1. Mg2HfSn3I14 [P1, #1]: HSE06 hybrid DFT theoretical Eg 2.44 eV